Task: estimate the r2SCAN+D3(BJ)-ATM result for rhombohedral BeCdZn2O4 in R3m.
Answer: effective mass of electrons 0.25 m0

Task: estimate the GGA-PBEsol result for cubic Cs2TeI6 in Fm-3m.
Answer: effective mass of electrons 0.24 m0

Task: estimate the GGA-PBEsol result for tetragonal Cs2Sr2PBi in P4mm.
Answer: effective mass of electrons 0.19 m0

Task: estimate the BLYP result for tetragonal Ba4MgTe5 in I4/mmm.
Answer: effective mass of electrons 0.43 m0

Task: estimate the r²SCAN result for tetragonal In2GaAlSb4 in I-4.
Answer: effective mass of electrons 0.04 m0

Task: estimate the r²SCAN result for rhombohedral Ga2Al2BP5 in R3m.
Answer: effective mass of electrons 0.22 m0

Q: What does GGA-PBEsol give for Na2CdSnSe4 in I-4?
A: The effective mass of electrons is 0.21 m0.

Q: What does r2SCAN+D3(BJ) give for rhombohedral LiSc2BiO6 in R3?
A: The effective mass of electrons is 0.79 m0.

Task: estimate the HISS+SOC result for rhombohedral In4Al4SbAs7 in R3m.
Answer: effective mass of electrons 0.09 m0

Q: What does LDA give for triclinic Bi4Al3GaO12 in P-1?
A: The effective mass of electrons is 0.73 m0.

Task: estimate the HISS result for rhombohedral In5NP4 in R3m.
Answer: effective mass of electrons 0.07 m0

Task: estimate the LMBJ result for InGa2SbAs2 in Cm.
Answer: effective mass of electrons 0.05 m0

Task: estimate the GGA-PBEsol result for CaCdZnS3 in Cm.
Answer: effective mass of electrons 0.23 m0

Task: estimate the GGA-PBEsol result for rhombohedral CaYPS in R3m.
Answer: effective mass of electrons 0.26 m0

Task: estimate the GGA-PBEsol result for ScInPbI6 in P312.
Answer: effective mass of electrons 2.28 m0

Q: What does TASK give for trigonal CsScSe2 in P-3m1?
A: The effective mass of electrons is 0.75 m0.

Q: What does GGA-PBEsol give for Ca2AsP7 in P1 (remark: doubtful: the gap is so narrow that the bands may be inverted)?
A: The effective mass of electrons is 0.66 m0.

Q: What does MS-PBEl give for trigonal BaTaBiO6 in P312?
A: The effective mass of electrons is 0.50 m0.

Q: What does LDA give for tetragonal Be4CdS5 in I-4m2?
A: The effective mass of electrons is 0.42 m0.

Q: What does LAK give for rhombohedral SnHfO3 in R3m?
A: The effective mass of electrons is 0.41 m0.

Task: estimate the r2SCAN+rVV10 result for orthorhombic ScInN2 in Pmmn (remark: doubtful).
Answer: effective mass of electrons 0.72 m0

Task: estimate the mBJ result for rhombohedral Al2CO in R-3m.
Answer: effective mass of electrons 0.34 m0

Task: estimate the TASK result for monoclinic Ba2SnPbO6 in C2/m.
Answer: effective mass of electrons 0.35 m0

Q: What does r²SCAN give for SrAl2TeSe3 in Aem2?
A: The effective mass of electrons is 0.44 m0.

Q: What does GGA-PBEsol give for LiInO2 in I-42d?
A: The effective mass of electrons is 0.31 m0.

Task: estimate the r²SCAN result for rhombohedral KTlPb2Br6 in R3.
Answer: effective mass of electrons 0.83 m0

Q: What does r2SCAN+D3(BJ) give for monoclinic C2BiO3 in C2/m (remark: doubtful)?
A: The effective mass of electrons is 1.88 m0.

Q: What does r²SCAN give for ScAlTa2O8 in Imm2?
A: The effective mass of electrons is 0.96 m0.

Task: estimate the HISS+SOC result for monoclinic Cd3InGa2Sb3S3 in Cm.
Answer: effective mass of electrons 0.14 m0

Q: What does r²SCAN give for rhombohedral SrBaNBr in R-3m?
A: The effective mass of electrons is 0.57 m0.

Q: What does SG4 give for LaSi2TaO8 in I-4m2 (remark: doubtful)?
A: The effective mass of electrons is 2.15 m0.

Q: What does GGA-PBEsol give for orthorhombic CsO in Immm?
A: The effective mass of electrons is 0.55 m0.